Computed values

According to r²SCAN+rVV10, Ba$_{3}$Sc$_{2}$Bi$_{4}$ (C2/m) has a shear modulus of 15.6 GPa, a Young's modulus of 39.6 GPa, a Poisson ratio of 0.27, a density of 6.36 g/cm³, a hydrostatic bulk modulus of 27.7 GPa and a universal anisotropy index of 0.23.